| crystal | system | theory | shortest bond length Ti-O [Å] | longest bond length Ti-O [Å] | bond length Ti-As (to the adsorbate) [Å] |
|---|---|---|---|---|---|
| bare anatase TiO2(101) | surface Ti atom (bonded to 5 O, and to As of the adsorbate; 0.8 Å below the adsorbate-free surface's top heavy atom) beside intact adsorbed AsH3, coverage 0.86 per nm² | r2SCAN+rVV10 | 1.82 | 2.03 | 2.90 |